compound & symmetry & system & method & remark & maximum zone-center phonon frequency (no LO-TO splitting) [cm-1] \\
\hline
NiCo$_{3}$Zr$_{2}$Si$_{4}$ & P-4m2, no. 115 & - & DFT (LDA) & without LO-TO splitting & 515 \\
PbInTlCaI$_{6}$ & R3, no. 146 & - & PET-OMat-S (machine-learned potential) & without LO-TO splitting & 145 \\
Ta$_{2}$PbKO$_{6}$ & Fm-3m, no. 225 & - & MACE-MPA-0 (machine-learned potential) & without LO-TO splitting & 696 \\
C$_{20}$H$_{20}$AsF$_{6}$O$_{4}$S$_{12}$ & P-1, no. 2 & pressure: 3 GPa & r²SCAN+D3(BJ) & without LO-TO splitting & 3201 \\
NiPd$_{2}$CoSi$_{4}$ & Pm, no. 6 & - & MACE-MPA-0 (machine-learned potential) & without LO-TO splitting & 389 \\
Ni$_{2}$MnMo & I4/mmm, no. 139 & - & DFT (PBEsol) & without LO-TO splitting & 260 \\
FeHfSi & P4/nmm, no. 129 & - & GAM & doubtful: it relaxed to a cell whose proportions differ from the given one's by over 8%; without LO-TO splitting & 468 \\
Pt5Ni4 & C2/m & - & EAM (force field) & without LO-TO splitting & 220 \\